Calculated properties

Task: estimate the RPBE//rev-vdW-DF2 result for the surface reaction CH₃CH₂CH₂C_ads → CH₃CH₂CHC_ads + H_ads on NiSi(010) terminated by both Ni and Si atoms (axis convention b < a < c).
Answer: barrier height from the adsorbed reactant to the transition state 0.70 eV

Q: What does PBEsol give for decohesion at a (100) layer of antimony atoms substituting for iron in Fe (#229) (3.22 Sb atoms/nm² (1 per 4 primitive in-plane cells), charge-neutral supercell, cleavage plane between atomic layers 1.39 Å apart, Sb in the crystal prior to cleavage)?
A: The Bader charge on Sb is 0.01 e, the closest Sb-Fe contact is 2.527 Å, the local magnetic moment on Sb is 0.09 Bohr magnetons and the dilation normal to the plane of the sheet is 0.22 Å.

Q: What does DD-PBE0 + transition-state theory with r²SCAN prefactors give for interstitial H in amorphous In-Al-Zn oxide (In:Al:Zn = 3:1:2) (154-atom sample no. 6) (remark: a learned potential made the glass; the activation energy is too high, to judge by measurements on In-Ga-Zn oxides)?
A: The Ea from an Arrhenius fit of the defect diffusivity over 100–400 °C, charge state +1 is 0.98 eV and the log10 of the Arrhenius prefactor of the diffusivity in cm²/s for charge +1 between 100 and 400 °C is -2.1.

Q: What does r²SCAN+rVV10 give for a single Fe adatom on Cl-terminated Si(111) (one Cl per surface Si atom)?
A: The shortest adatom–Si bond length at the saddle point of the hop with the lowest activation energy is 2.24 Å, the height above the topmost atom of the clean surface at the saddle point of the lowest-barrier hop is -0.98 Å and the abs(μ_spin) on the adatom (Hirshfeld, easiest-hop saddle) is 2.21 Bohr magnetons.

Q: What does r²SCAN+rVV10 give for the band of the twist of CH2 bonded to C and Ga (mixed with the rock of CH3 bonded to C; the higher in wavenumber of 2 such; one mode per cell) at the reacting site after the step O-H* + GaEt3 → O-GaEt2* + C2H6 on (1̄11) facet of monoclinic HfO₂ hydroxylated to 2.3 terminal and 2.3 bridging OH sites per nm² (cell covering 1.3 square nanometres) (remark: such values missed their lab check in r2SCAN+rVV10; the product may have lower forms)?
A: The harmonic frequency ω is 1253 cm⁻¹ and the ω_harm (D in place of H) is 974 cm⁻¹.

Q: What does HSE06 on r²SCAN geometries give for a Ga atom (neighbours O at 1.82, 1.83 and 1.85 Å; nearest metal Zn at 2.68 Å; 2.71 Å from the defect) at an O vacancy holding one H (charge 0; as H on metal; the missing O was bonded to 1 Ga and 2 Zn; nearest metals Zn at 1.8 Å, Zn at 2.1 Å, Zn at 2.7 Å, Ga at 2.7 Å and Zn at 2.8 Å) in non-crystalline Ga-Zn oxide of metal composition Ga:Zn = 1:5 (remark: not checked against measurements; a learned potential made the glass; this method's Ga and In couplings were 30 to 70% too small in two measured radicals; the isotropic part lacks core polarization; this form is never the stable one in HSE06)?
A: The isotropic hyperfine parameter for ⁶⁹Ga is 878 MHz, the principal hyperfine parameter Aii(⁶⁹Ga), smallest by absolute value is 823 MHz, the ⁶⁹Ga hyperfine principal value (intermediate in magnitude) is 832 MHz and the largest-magnitude ⁶⁹Ga A-tensor principal component is 979 MHz.

Task: estimate the transition-state theory with Eckart tunneling on ωB97M-V//ωB97X-D3(BJ) result for B(CH₃)₂(OCH₃) + CH₃OH → B(CH₃)(OCH₃)₂ + CH₄ (gas-phase protonolysis) (remark: this method missed its lab check on rates).
Answer: log₁₀ reaction probability per collision (100 °C, high-pressure limit) -21.6, log₁₀ reaction probability per collision (200 °C, high-pressure limit) -18.4, log₁₀ reaction probability per collision (300 °C, high-pressure limit) -16.2 and log₁₀ reaction probability per collision (400 °C, high-pressure limit) -14.6

Q: What does G0W0@ωB97X-D3(BJ)//ωB97X-D3(BJ) give for gaseous Te(iPr)F (name: fluoro(isopropyl)tellurium) (remark: not checked against measurements)?
A: The vertical ionization energy from occupied level 14 (counted from the HOMO, degenerate levels as one) is 25.6 eV and the vertical ionization energy from occupied level 15 (counted from the HOMO, degenerate levels as one) is 35.4 eV.

Q: What does DD-PBE0 on HSE06 geometries give for lanthanum incorporated on the zirconium sublattice in ZrHfO₄ (#7) (polar orthorhombic phase, Hf and Zr in alternate (001) planes, charge +1, spin 1, about C1 symmetry, nucleus: Hf with 7 O at 2.02 to 2.27 Å, 8.31 Å from the atom with the most spin) (remark: a lower, rearranged state exists; the defect's images may have set the spin's place; the isotropic part lacks core polarization)?
A: The A_iso(¹⁷⁷Hf) is 7.68 MHz and the axial part (A∥ − A_iso)/2 of the ¹⁷⁷Hf hyperfine tensor is 2.54 MHz.

Task: estimate the r²SCAN result for a Si dangling bond (backed by two O and one Si) with added S near the interface of SiO2 on Si(110) (z = 1.4 Å into amorphous SiO₂, with z = 0 at interface 1) (remark: one site in one model; shallow levels aren't counted; a lower structure may be missing; the passivant also bonds to other atoms).
Answer: stable charge state throughout the Si band gap -1 e

Task: estimate the HSE06 result for a Si vacancy near the interface of pseudomorphic Si0.5Ge0.5 on Si(001) (2.1 Å into the Si0.5Ge0.5 from interface 1, at a site bonded to 1 Ge + 3 Si) (remark: one site in one model; this method missed its lab check).
Answer: 29Si isotropic hyperfine interaction at the main spin-bearing atom, charge state -1 -372.0 MHz

Task: estimate the HISS result for a complex of tin incorporated on the silicon sublattice and sulfur incorporated on the oxygen sublattice in quartz (SiO₂) (#154) (net spin moment: 0 μB for charge +2, 1 μB for charge +1, metastable defect configuration for charge +1) (remark: it has rearranged away from the named sites; one charge is never the lowest (negative U); one vibration describes it poorly; such barriers missed their lab check, and real ones can be far lower).
Answer: electron capture barrier from Marcus theory (initial charge state +2) 2.07 eV, hole capture barrier Eb (classical, CCD, initial charge state q = +1) 0.26 eV and non-radiative hole-capture barrier by Marcus theory, starting from charge state +1 0.06 eV